DFT results

Compound	Space group	Method	Remark	Result
Na3AlH2P2O9	C2/m	r2SCAN + SOC	-	valence spin splitting 0.00 meV; valence spin splitting coefficient α 0.00 eV Å; conduction spin splitting 0.00 meV; conduction spin splitting coefficient α 0.00 eV Å
Bi2Pd8Sc	C2/m	r2SCAN	-	mean Bader basin volume (Sc) 10.0 Å³; mean Bader basin volume (Pd) 17.5 Å³; mean Bader basin volume (Bi) 20.5 Å³
CoAgCsCl4	P2_1/m	r2SCAN+U+rVV10	-	electron density of states mass 9.2 m_e; effective density of conduction states at 300 K 7e+20 per cm³; distance to the next conduction band of its spin 0.02 eV; hole mass 4.0 m_e; hole density of states mass 8.3 m_e; effective density of valence states at 300 K 6e+20 per cm³
Rb2FeGeF6	Immm	r2SCAN+U shifted to the HSE06 gap	-	onset of direct absorption at 1 per μm 4.82 eV; calculated onset above band gap 0.80 eV; onset of direct absorption at 10 per μm 5.30 eV; direct absorption at 589 nm 0.00 per μm; efficiency of an ideal solar cell 0.5 μm thick by direct absorption 0.0 %
MoNb2Sr3O9	P-3m1	r2SCAN+U	-	mean Bader basin volume (Sr) 16.7 Å³; mean Bader basin volume (Nb) 9.1 Å³; mean Bader basin volume (Mo) 11.4 Å³; mean Bader basin volume (O) 13.2 Å³
Cu3La5	P4/mmm	r2SCAN	metallic, and in good metals electrons carry most of the heat	bulk over shear modulus 2.00; longitudinal sound speed 3.23 km/s; transverse sound speed 1.77 km/s; mean sound speed 1.97 km/s; Debye temperature 194 K; minimum lattice thermal conductivity 0.41 W/(m K)
In2BaF8	C2/m	r2SCAN	-	elastic constant (C46) -7.4 GPa
Sn2Mg6Ge	P-3m1	r2SCAN	-	shear modulus 39.3 GPa; Young's modulus 92.9 GPa; Poisson ratio 0.18; density 3.46 g/cm³; hydrostatic bulk modulus 48.7 GPa; universal anisotropy index 0.03